First-principles data

| Formula | System | Theory | Remark | Result |
|---|---|---|---|---|
| NO on NH2/NH-covered amorphous Si3N4 (4.3 and 4.3 per nm², respectively) | intact molecule, surface coverage 0.86 nm^-2 | HSE06-D3//r2SCAN+rVV10 | not checked against measurements; one small patch, and a learned potential made the glass; the surface is metastable, as it has a lower form | energy of adsorption, negative when adsorption is favorable -0.25 eV |
| RuO4 on fluorinated monoclinic ZrO2(-111) with 18.0 F/nm² | intact molecule, surface coverage 0.75 nm^-2 | r2SCAN+rVV10 | not checked against measurements; the surface is metastable, as it has a lower form | energy of adsorption, negative when adsorption is favorable -0.67 eV |
| N2 adsorbed on fluorinated β-Ga2O3(010) with 2.9 terminal and 8.7 bridging F per nm² | intact molecule, surface coverage 0.73 nm^-2 | r2SCAN+rVV10 | not checked against measurements; the surface is metastable, as it has a lower form | energy of adsorption, negative when adsorption is favorable -0.43 eV |
| AlMe3 adsorbed on amorphous SiO2 with 4.1 F per nm² | intact molecule, surface coverage 0.69 nm^-2 | RPA@PBEsol//r2SCAN+rVV10 | not checked against measurements; one small patch, and a learned potential made the glass; counts from the monomer, though the vapour can be largely dimers; the surface is metastable, as it has a lower form; at best metastable, as a reacted form is lower in r2SCAN+rVV10 | energy of adsorption, negative when adsorption is favorable -0.39 eV |
| Ir(acac)(CO)2 adsorbed on Ir(111) precovered with 2.5 acac per nm² | 1.61 nm² cell, acac: acetylacetonate | rev-vdW-DF2 | this method missed its lab check on clean surfaces | E_ad (negative = bound) -1.48 eV; weakening of adsorption relative to the clean surface (positive if weaker) 1.51 eV |
| AlCl3 on unpassivated Si(111) (2×2) with adatoms and rest atoms | intact molecule, surface coverage 0.65 nm^-2 | rev-vdW-DF2//r2SCAN+rVV10 | the same calculation in r2SCAN+rVV10 missed its lab check; counts from the monomer, though the vapour can be largely dimers | energy of adsorption, negative when adsorption is favorable -1.83 eV |
| AlN(0001) with NH2 on three of every four top Al atoms and NH3 on the fourth, with adsorbed NO | intact molecule, surface coverage 1.00 nm^-2 | HSE06-D3//r2SCAN+rVV10 | not checked against measurements; the slab has an unscreened polarization field | energy of adsorption, negative when adsorption is favorable -0.14 eV |
| CoCp(CO)2 adsorbed on amorphous HfO2 with 6.7 OH per nm² | coverage 0.84 per nm², intact | HSE06-D3//r2SCAN+rVV10 | not checked against measurements; one small patch, and a learned potential made the glass | energy of adsorption, negative when adsorption is favorable -1.12 eV |
| N2O on clean InP(110) | intact molecule, surface coverage 0.68 nm^-2 | HSE06-D3//r2SCAN+rVV10 | the same calculation in r2SCAN+rVV10 missed its lab check; at best metastable, as a reacted form is lower in r2SCAN+rVV10 | energy of adsorption, negative when adsorption is favorable -0.37 eV |
| BH2OH adsorbed on the Mo(321) surface | - | r2SCAN+rVV10//rev-vdW-DF2 | the same calculation in rev-vdW-DF2 missed its lab check | E_ad (negative = bound) -2.35 eV; formation energy relative to BH3(g), H2O(g) and H2(g) -3.76 eV |
| SiI3OC(CH3)(CHC(CH3)(O)) adsorbed on Co/Si-terminated CoSi2(110) | - | rev-vdW-DF2 | this method missed its lab check; a lower, chelated state may have been missed | E_ad (negative = bound) -2.17 eV; E_form relative to CH4, H2O, SiH4, HI and H2 gases 0.73 eV |
| SiH(NMe2)3 adsorbed on TiN(111), with a full layer of O in the places of the next N | intact molecule, surface coverage 1.08 nm^-2 | r2SCAN+rVV10 | not checked against measurements; an idealized termination; at best metastable, as a reacted form is lower in r2SCAN+rVV10; a bond of the surface opens | energy of adsorption, negative when adsorption is favorable -1.48 eV |
| SiF4 on clean NiAl(110) | intact molecule, surface coverage 1.08 nm^-2 | rev-vdW-DF2 | the same calculation in r2SCAN+rVV10 missed its lab check; partly dissociated, with a bond stretched by over 18% | energy of adsorption, negative when adsorption is favorable -0.53 eV |
| cod adsorbed on Rh(211) | cod: 1,5-cyclooctadiene | optB88-vdW//rev-vdW-DF2 | the same calculation in rev-vdW-DF2 missed its lab check | E_ad (negative = bound) -2.69 eV; formation energy referenced to gas-phase CH4 and H2 5.43 eV |
| atomic O adsorbed on hydroxylated MgO(111), with 13.1 bridging OH per nm² | coverage 1.09 per nm² | rev-vdW-DF2//r2SCAN+rVV10 | not checked against measurements; at best metastable, as a reacted form is lower in r2SCAN+rVV10 | energy of adsorption, negative when adsorption is favorable -1.35 eV; ΔE_ads relative to ½ O2(g) 1.73 eV |
| CO adsorbed on Ru(0001), with a quarter layer of O in hcp hollows (2×2) | coverage 0.99 per nm², intact | rev-vdW-DF2 | not checked against measurements | energy of adsorption, negative when adsorption is favorable -2.02 eV |
| C2H4/cubic TaN(100) adsorption system (bare surface, distorted) | intact molecule, surface coverage 0.65 nm^-2 | RPBE | the same calculation in r2SCAN+rVV10 missed its lab check; the thin slab distorts; the surface is metastable, as it has a lower form | energy of adsorption, negative when adsorption is favorable -0.80 eV |
| PH3 adsorbed on hydroxylated wurtzite ZnO(0001), with 5.6 bridging OH per nm² | coverage 0.92 per nm², intact | HSE06-D3//r2SCAN+rVV10 | not checked against measurements; the slab has an unscreened polarization field; a bond of the surface opens | energy of adsorption, negative when adsorption is favorable -0.54 eV |
| WO2I adsorbed on the W(110) surface | - | optB88-vdW//rev-vdW-DF2 | the same calculation in rev-vdW-DF2 missed its lab check; some starts fell apart, so it may be short-lived | E_ad (negative = bound) -5.37 eV; reaction energy to form it from solid tungsten and gaseous HI, H2O and H2 -3.92 eV |
| CH3NCH2 on Hf/N-terminated HfN(100) | - | rev-vdW-DF2 | this method missed its lab check; the program warned about an electronic state | E_ad (negative = bound) -1.97 eV; formation energy relative to CH4(g), NH3(g) and H2(g) 1.14 eV |
| TiCl4/GaN(10-10)-(NH2,H) with one NH2 on every top Ga and one H on every top N | intact molecule, surface coverage 1.01 nm^-2 | ωB97M-V//r2SCAN+rVV10 | not checked against measurements | energy of adsorption, negative when adsorption is favorable -1.98 eV |
| MgCp2 adsorbed on bare anatase TiO2(101) | intact molecule, surface coverage 0.86 nm^-2 | ωB97M-V//r2SCAN+rVV10 | not checked against measurements; partly dissociated, with a bond stretched by over 18% | energy of adsorption, negative when adsorption is favorable -1.29 eV |
| AlEt3 adsorbed on bare Ge(100), with buckled dimers (p(2×2)) | intact molecule, surface coverage 0.78 nm^-2 | HSE06-D3//r2SCAN+rVV10 | the same calculation in r2SCAN+rVV10 missed its lab check; counts from the monomer, though the vapour can be largely dimers; at best metastable, as a reacted form is lower in r2SCAN+rVV10 | energy of adsorption, negative when adsorption is favorable -1.45 eV |
| HfCp2Me2 adsorbed on diamond(100)-(2×1), with one H on each dimer atom | intact molecule, surface coverage 0.99 nm^-2 | ωB97M-V//r2SCAN+rVV10 | not checked against measurements | energy of adsorption, negative when adsorption is favorable -0.76 eV |